{"formula": "Al4In2P3As3", "sg": "P3m1, no. 156", "xc": "OFR2", "theoretical direct band gap [eV]": 1.087}
{"formula": "V2YLaO8", "sg": "I-4m2, no. 119", "case": "at 6 GPa", "xc": "HSE06", "theoretical direct band gap [eV]": 4.684}
{"formula": "PbS", "sg": "P21/m", "case": "at 1.5 GPa", "expt.": "PbS (rocksalt, Fm-3m) at ambient pressure: smallest direct gap = 0.41 eV (300 K, direct)", "xc": "HSE06", "theoretical direct band gap [eV]": 1.298}
{"formula": "La2SH4", "sg": "R-3m, no. 166", "case": "on the lattice of Ac2SH4", "xc": "TM", "theoretical direct band gap [eV]": 2.199}
{"formula": "ZnBe2SSe2", "sg": "Cmc21, no. 36", "xc": "HSE12", "theoretical direct band gap [eV]": 4.764}
{"formula": "BaSiP2O8", "sg": "C2/m, no. 12", "case": "at 1.5 GPa", "xc": "HSE06", "theoretical direct band gap [eV]": 7.566}
{"formula": "MgSrCs2Br6", "sg": "Fm-3m, no. 225", "xc": "CAM-B3LYP", "theoretical direct band gap [eV]": 8.061}
{"formula": "HfBaTe3", "sg": "R-3c, no. 167", "xc": "r2SCAN+SOC", "remark": "doubtful: the gap is so narrow that the bands may be crossed or inverted", "theoretical direct band gap [eV]": 0.071}
{"formula": "ZnC4H4SeS3", "sg": "P1", "xc": "PBE0-1/3", "theoretical direct band gap [eV]": 4.268}
{"formula": "CuRb2Cs3Sb2", "sg": "R-3m, no. 166", "case": "+4.5% shear strain between [0001] and [11-20]", "xc": "HISS", "theoretical direct band gap [eV]": 2.097}
{"formula": "calcium dicarbide-III", "xc": "HSE06", "theoretical direct band gap [eV]": 4.137}
{"formula": "Mg2HgZn5Se8", "sg": "P3m1", "case": "+1.5% uniaxial strain along [11-20]", "xc": "DD-RSH-CAM", "theoretical direct band gap [eV]": 1.997}